Crystal  Space group  Functional  Density of states at the Fermi level [per eV per atom]
CuRh4La2Sb3  #115  r2SCAN  0.45
ordered VTe1.5Se0.5  #6  r2SCAN+rVV10  0.44
AuFeMn2N  #123  r2SCAN  0.32
Al4Ni2YCa  #38  r2SCAN  0.50
Bi5Rh3Ce2  #36  r2SCAN  0.45
Sn2FeLa8  #12  r2SCAN  0.84
La3Zn4Ga2  C2/m  r2SCAN  0.59
WTiSi  #62  r2SCAN  0.42
Ga3Au2Ag2  #12  r2SCAN  0.24
Mn7SbP12O48  #1  r2SCAN+U  0.30
Al5CoCr  #123  r2SCAN  0.34
UNiCsSe3  #63  r2SCAN+rVV10  0.32